At the DFT-r2SCAN level, Ta5Ge (P21) shows a density of 15.42 g/cm³, an energy above competing phases of 59 meV/atom, a cohesive energy of 7.44 eV/atom and a states at Fermi level of 0.68 per eV per atom.
At the r2SCAN+rVV10 level, ZnGaSi2P4 (P1) shows a volume of 19.3 Å³ per atom.
According to DFT-r2SCAN, Co₃NiIn₆ (Cm) has a volume of 18.0 Å³ per atom.
At the DFT-r2SCAN level, the (011̄2) dolomite-type SrMg(CO₃)₂ surface shows a surface energy of 0.69 J/m².
At the r2SCAN+U level, NiIn₂SnO₆ (P2₁/c) shows a largest atomic moment of 1.69 μB, a magnetisation of 0.00 T and a lead of parallel spins over the best other order of -2.2 meV per magnetic atom.
At the DFT-r2SCAN level, V₇Mn₈Ge (Pm3̄m) shows a formation energy of -0.24 eV per atom.
According to DFT-HSE06, GaAlI₄ (I4₁/a) has a computed band gap of 3.00 eV.
According to r2SCAN+rVV10, OsWSe5 (P-1) (no spin) has a density of 8.51 g/cm³ and a cohesive energy of 4.68 eV/atom.
At the DFT-r2SCAN level, W3Sn2 (P21/m) shows a net magnetic moment of 0.00 μB per atom.
In experiments on ZrF4 (C2/c), the formation enthalpy is -1911 kJ/mol (298 K, fluorine bomb calorimetry). At the DFT-r2SCAN level, ZrF4 (P21/c) shows a formation energy of -4.04 eV per atom.
According to DFT-r2SCAN, Fe4Sb (I4/mmm) has a bulk modulus of 133 GPa.
According to r2SCAN+rVV10, CoGa2Se3 (P-3m1) has a largest atomic moment of 1.97 μB, a magnetisation of 0.06 T, a size of the spin polarisation at Fermi level of 2 % and a lead of parallel spins over the best other order of -11 meV per magnetic atom.